DFT results

| crystal | case | method | remark | result |
|---|---|---|---|---|
| gaseous IrCp(SMe2)⁻ | doublet, anion of: (cyclopentadienyl)(dimethyl sulfide)iridium | ωB97X-D3(BJ) | - | zero point energy (ZPE) 4.337 eV |
| gaseous BiH3⁺ | doublet, rearranged, cation of: bismuth trihydride | ωB97X-D3(BJ) | - | zero point energy (ZPE) 0.506 eV |
| gaseous Ta(OEt)2⁺ | singlet, cation of: diethoxotantalum | ωB97X-D3(BJ) | a ground state's spin is unsure | zero point energy (ZPE) 3.860 eV |
| gaseous SiH3(CH2SiMe3) | name: (trimethylsilylmethyl)silane | ωB97X-D3(BJ) | - | zero point energy (ZPE) 4.468 eV |
| gaseous P(tBu)Cl2⁺ | doublet, cation of: (tert-butyl)dichlorophosphine | ωB97X-D3(BJ) | - | zero point energy (ZPE) 3.450 eV |
| gaseous Si(NH2)2⁺ | doublet, cation of: diamidosilicon | ωB97X-D3(BJ) | - | zero point energy (ZPE) 1.427 eV; ω_min (harmonic) 154 1/cm; largest harmonic wavenumber 3654 1/cm |
| gaseous ZrCp2Cl2⁺ | doublet, cation of: dichlorobis(cyclopentadienyl)zirconium | ωB97X-D3(BJ) | - | zero point energy (ZPE) 4.687 eV |
| gaseous Fe(CO)2(NO)2⁻ | doublet, anion of: dicarbonyldinitrosyliron | ωB97X-D3(BJ) | - | zero point energy (ZPE) 0.797 eV |
| gaseous AsH2(SH)⁻ | doublet, anion of: (sulfanyl)arsine | ωB97X-D3(BJ) | - | zero point energy (ZPE) 0.597 eV; ω_min (harmonic) 102 1/cm; largest harmonic wavenumber 2743 1/cm |
| gaseous SiH2I2⁺ | doublet, rearranged, cation of: diiodosilane | ωB97X-D3(BJ) | - | zero point energy (ZPE) 0.512 eV; ω_min (harmonic) 119 1/cm; largest harmonic wavenumber 2367 1/cm |
| gaseous Ru(CO)5 | name: pentacarbonylruthenium | ωB97X-D3(BJ) | - | zero point energy (ZPE) 1.132 eV |
| gaseous SnF4(OMe2)⁺ | doublet, in loosely held pieces, cation of: (dimethyl ether)tetrafluorotin | ωB97X-D3(BJ) | - | zero point energy (ZPE) 2.335 eV |
| gaseous VEtCl3 | name: trichloro(ethyl)vanadium | ωB97X-D3(BJ) | - | zero point energy (ZPE) 1.870 eV |
| gaseous MoHF4⁻ | triplet, anion of: tetrafluorohydridomolybdenum | ωB97X-D3(BJ) | - | zero point energy (ZPE) 0.389 eV; ω_min (harmonic) 126 1/cm; largest harmonic wavenumber 2001 1/cm |
| gaseous HCl⁺ | doublet, cation of: hydrogen chloride | ωB97X-D3(BJ) | - | zero point energy (ZPE) 0.168 eV; vibrational constant ω_e 2706 1/cm |
| gaseous NbO(OH)⁻ | quartet, anion of: hydroxooxoniobium | ωB97X-D3(BJ) | a ground state's spin is unsure | zero point energy (ZPE) 0.391 eV |
| gaseous NiBr⁺ | triplet, cation of: nickel monobromide | ωB97X-D3(BJ) | a ground state's spin is unsure | zero point energy (ZPE) 0.021 eV; vibrational constant ω_e 341 1/cm |
| gaseous InMe2(OSiMe3)⁺ | doublet, cation of: dimethyl(trimethylsiloxo)indium | ωB97X-D3(BJ) | - | zero point energy (ZPE) 5.039 eV |
| gaseous SiMe2(OH)⁻ | singlet, anion of: hydroxodimethylsilicon | ωB97X-D3(BJ) | - | zero point energy (ZPE) 2.334 eV |
| gaseous HfEt(NMe2)3⁻ | doublet, anion of: tris(dimethylamido)(ethyl)hafnium | ωB97X-D3(BJ) | the ion is at best metastable | zero point energy (ZPE) 8.334 eV |
| gaseous Te(vinyl)2⁻ | doublet, anion of: divinyltellurium | ωB97X-D3(BJ) | the ion is at best metastable | zero point energy (ZPE) 2.175 eV |
| gaseous Hf(OMe)4(AsH3)⁻ | doublet, rearranged, anion of: (arsine)tetramethoxohafnium | ωB97X-D3(BJ) | - | zero point energy (ZPE) 5.070 eV |
| gaseous HfClBr⁺ | doublet, cation of: bromochlorohafnium | ωB97X-D3(BJ) | - | zero point energy (ZPE) 0.053 eV |
| gaseous CH3C≡CH⁺ | doublet, cation of: propyne | ωB97X-D3(BJ) | - | zero point energy (ZPE) 1.430 eV; ω_min (harmonic) 293 1/cm; largest harmonic wavenumber 3363 1/cm |